Simulation summary

The neutral antimony vacancy (V_Sb) (next to 4 Ga) in AlGa4InSb6 (space group R3) (relative to the pure elements, supercell of 24 atoms) was studied in SevenNet-l3i5 (machine-learned potential), where its formation energy E_f equals 2.15 eV. The neutral scandium vacancy (V_Sc) (site 1 of 2) in ordered Sc0.6In0.4N (space group C2/m) (relative to the pure elements, supercell of 30 atoms) was studied in PBE, where its formation energy E_f equals 8.70 eV. Within PBE, the neutral aluminum self-interstitial (Al_i) in ordered Ga0.5Al0.5P (space group Pmn21) (relative to the pure elements, supercell of 32 atoms) is found to have a formation energy E_f of 3.80 eV. The neutral selenium vacancy (V_Se) (site 1 of 2) in Pt3S2Se4 (space group C2/m) (relative to the pure elements, supercell of 27 atoms) was studied in LDA (remark: doubtful: it includes the strain energy of another functional's geometry), where its formation energy E_f equals 2.30 eV. A neutral rubidium-on-potassium antisite in KRbBrI (space group #123) (32-atom simulation cell, with respect to the elemental phases) was studied in PBEsol, where its formation energy E_f equals -0.02 eV. A neutral Ge vacancy (site 4 of 4) in SnGe4SeTe4 (space group Cm) (30-atom cell, from the pure elements) was studied in PET-MAD-S 1.6 (machine-learned potential) (remark: doubtful: it includes the strain energy of another functional's geometry), where its formation energy E_f equals 0.16 eV. A neutral magnesium antisite on the tin site (Mg_Sn) in Cu2MgSnTe4 (space group I-4) (relative to the pure elements, supercell of 32 atoms) was studied in RPBE (remark: doubtful: it includes the strain energy of another functional's geometry), where its formation energy E_f equals -0.68 eV. Within PBEsol+D3(BJ), a neutral Cd vacancy (site 4 of 4) in MgCd4ZnSe6 (space group Cm) (36-atom cell, from the pure elements) (remark: doubtful: it includes the strain energy of another functional's geometry) is found to have a formation energy E_f of 3.51 eV. Neutral interstitial hydrogen (H_i) in Mg3NP (space group Pnma) (relative to the pure elements, supercell of 40 atoms) was studied in PET-OMat-S (machine-learned potential), where its formation energy E_f equals 1.16 eV. A neutral N interstitial in ZrGe5N8 (space group R-3m) (28-atom cell, from the pure elements) was studied in SevenNet-l3i5 (machine-learned potential), where its formation energy E_f equals 2.14 eV. A neutral carbon antisite on the silicon site (C_Si) in CGe3Si4 (space group P-43m) (relative to the pure elements, supercell of 32 atoms) was studied in optB88-vdW (remark: doubtful: it includes the strain energy of another functional's geometry), where its formation energy E_f equals 2.39 eV. Within PET-MAD-S 1.6+D3(BJ) (machine-learned potential), a neutral S-on-W antisite (next to 3 S and 3 Te) in W2S3Te (space group P3m1) (24-atom cell, from the pure elements) is found to have a formation energy E_f of 4.29 eV. Within PET-MAD-S 1.6 (machine-learned potential), a neutral Rb vacancy in RbAgF3 (space group Pm-3m) (35-atom cell, from the pure elements) is found to have a formation energy E_f of 5.11 eV. The neutral sulfur vacancy (V_S) (site 3 of 3) in ordered ZnS0.6Se0.4 (space group Cm) (relative to the pure elements, supercell of 30 atoms) was studied in SevenNet-l3i5 (machine-learned potential), where its formation energy E_f equals 3.88 eV. Within MACE-MPA-0 (machine-learned potential), the neutral iron vacancy (V_Fe) in FeLi3N2 (space group C2/c) (relative to the pure elements, supercell of 24 atoms) is found to have a formation energy E_f of 0.51 eV. Within r2SCAN, a neutral H vacancy in δ-TiH2 (space group Fm-3m) (48-atom cell, Ti-rich) is found to have a formation energy E_f of -0.06 eV.